We ran r2SCAN+rVV10 on the (100) surface of HfCoSi3 (Cmmm, No. 65) (film thickness 5.7 Å) and found that its surface formation energy is 2.19 J/m2. When SrMg5TeSe5 (P1, No. 1) is calculated with WC (remark: doubtful: it includes the strain energy of another functional's geometry), the E_form is -1.37 eV/atom.